Calculated properties

tetragonal YFeGa in P4/nmm, under biaxial strain of -2% in the (110) plane; r²SCAN; computed band gap Eg 0.00 eV
trigonal ordered Sn₀.₅Si₀.₅O₂ in P312, P312-ordered, unlike-pair fraction 12%; HSE; density 3.005 g/cm³; mean NN distance 1.750 angstrom; a 5.304 angstrom; c-axis length 19.12 angstrom
orthorhombic NbPdSi in Pnma, uniaxial strain ε = +2% along [100]; GGA-PBEsol; DOS near EF (about ±0.4 eV) 0.556 states/eV per atom; strain-induced change in total energy 3.481 meV atom⁻¹; uniaxial stress σ (positive in tension) 3.769 GPa
rhombohedral Ti₄CrN₅ in R3̄m; PBEsol+DMFT; maximum long-time d-shell magnetic moment in the paramagnetic phase 2.270 μB; largest instantaneous d-shell magnetic moment 2.664 μB
orthorhombic Br in Cmce, external pressure of 2 GPa; r2SCAN+D3(BJ); CBM effective mass 2.67 m_0
tetragonal PdAu₆Sn in I4/mmm, fixed PdAu₆Ga cell; LDA (VWN); DOS near EF (about ±0.2 eV) 0.249 states/eV per atom
rhombohedral CaReF₆ in R3̄, uniaxial strain ε = -0.8% along [0001]; HSE; largest single-site spin moment (m_max) 2.695 μB; median optical excitation energy 13.58 eV
tetragonal Pb₃Hg₂S₃Te₂ in I4̄m2; HSE; computed band gap Eg 1.37 eV
rhombohedral AuAgPd₂In in R3m, fixed AuAgCu₂In cell; GGA-PBEsol; DOS near EF (about ±0.2 eV) 0.386 states/eV per atom
monoclinic NiTi₂S₄ in C2/m, external pressure of 2 GPa; MACE-MPA-0 (machine-learned potential); cell volume per atom 15.8 A^3/atom
hexagonal TmCuGe in P6₃mc, uniaxial strain ε = -2.4% along [112̄0]; HSE; computed band gap Eg 0.00 eV
trigonal TaSi₃CGe₃ in P3m1; PET-OMAD-S (machine-learned potential); bulk modulus K 101 GPa
rhombohedral HgAl₄P₄Te in R3m; AM05; computed band gap Eg 0.00 eV
Cu2Ag in C2/m; optB86b-vdW; DOS near EF (about ±0.2 eV) 0.293 states/eV per atom
Kr in Fm-3m, at 2 GPa; r2SCAN+D3(BJ); cell volume per atom 35.5 A^3/atom
Y2OS2 in P4/nmm, on the lattice of Bi2OS2; rVV10; Voigt–Reuss–Hill shear modulus 18.14 GPa; Hill-averaged Young's modulus 48.97 GPa; C11 121.2 GPa; C12 22.49 GPa; C13 26.41 GPa